DFT results

An In atom (bonded to 6 O at 2.14 to 2.34 Å) in amorphous InGaZnO4 with a low mass density of 5.53 g cm⁻³ (defect-free, quenched sample 1) was studied in LAK on r2SCAN geometries (remark: such values missed their lab check, which had only other elements; a learned potential made the glass), where its ¹¹⁵In NMR quadrupolar coupling parameter C_Q equals -150 MHz.